First-principles data

SevenNet-l3i5 (machine-learned potential) predicts that Ba3 In1 La3 O9 (R3) (remark: without LO-TO splitting) has a highest zone-center phonon of 589 cm-1.

PBEsol gives Ge2 Rh2 U1 (I4/mmm) (under uniaxial strain of +1.6% in the [100] direction) a density of states within about 0.4 eV of the Fermi level of 1.601 states/eV per atom, a largest spin moment on one atom of 1.963 μB, an energy relative to the unstrained cell of 1.256 meV/atom and a uniaxial stress, positive in tension of 1.671 GPa.

HSE12 predicts that manganese mononitride (I4/mmm) (under biaxial strain of +1% in the (001) plane) has a calculated band gap of 0.00 eV.

r2SCAN gives Cr1 N4 Nb2 Ta1 (R3m) a magnetic moment of 0.32 μB/atom.

HSE06 gives Ag1 K2 (P6/mmm) a formation energy of 0.20 eV/atom.

PBEsol gives MgZnSe2 (P-6m2) (+1% uniaxial strain along [0001]) a mean transverse strain of -0.223 %.

HSE06 gives Cu1 Se1 Te1 Ti6 (P-6) a density of states within about 0.2 eV of the Fermi level of 0.378 states/eV per atom.

HSE06 predicts that MoCoSi (P4/nmm) has a transverse speed of sound in a polycrystal of 4.245 km/s and an elastic Debye temperature of 608.6 K.